Co1 Cu2 O4 in Fd-3m; HSE; maximum absolute site-projected moment within Co spheres 2.35 μB; maximum absolute site-projected moment within Cu spheres 1.06 μB; maximum absolute site-projected moment within O spheres 0.38 μB
Br3 Cu1 I1 in P-1; HSE; maximum absolute site-projected moment within Cu spheres 0.54 μB; maximum absolute site-projected moment within Br spheres 0.15 μB